First-principles data

Within r²SCAN, monoclinic Gd2SiO5 (space group #15) (at a temperature of 300 K) is found to have a single-grain lattice thermal conductivity κl (a axis, 100 nm grain) of 2.0 W/(m·K), an intragrain lattice thermal conductivity along b for a grain size of 100 nm of 2.3 W/(m·K) and a κL ∥ c (within one 100 nm grain) of 2.2 W/(m·K).